First-principles data

Compound & Space group & Functional & Remark & c-axis lattice thermal conductivity at 300 K [W/mK] \\
\hline
SrCaB$_4$C$_4$ & I422, No. 97 & GGA-PBEsol & doubtful: two programs disagree under PBEsol & 8.202 \\